DFT results

LaAg2Al2 (P4/nmm), (100) surface, 13.2 Å film by r2SCAN => E_surf 1.2 J m-2
orthorhombic silver indium selenide, (100) facet, slab thickness = 3.7 Å by rMS-RPBEl => electron affinity χ 3.4 eV
orthorhombic Ag2Rh2Pt5 (Imm2) by LDA => V/N 15 Å3/atom
Pd5Se2 (C2/c) by HSE06 => density of electronic states g(E) within roughly 0.4 eV on either side of the Fermi level 0.417 states/eV per atom
Pt3TeS3Se2 (P3m1), Sb substituting for S (site 1 of 3), 1 in 12 by rVV10 => density of electronic states g(E) within roughly 0.4 eV on either side of the Fermi level 0.306 states/eV per atom
hexagonal NaFeH3 (P6_3/mmc), (11-20) facet, slab thickness = 7.5 Å by HSE06 (remark: doubtful: it includes the strain energy of another functional's geometry) => E_surf -0.1 J m-2
trigonal CaGeSeO6 (P312), (11-20) facet, slab thickness = 9.8 Å by r2SCAN+D3(BJ) => calculated band gap 2.7 eV
Hf2TaSe6, neutral Hf on the Ta site in a sheet, supercell size: 36 atoms by r2SCAN => height difference Δz between the highest and lowest atoms 3.189 Å, average outward movement of the atoms coordinating the defect site 0.054 Å, greatest distance moved by any host atom 0.061 Å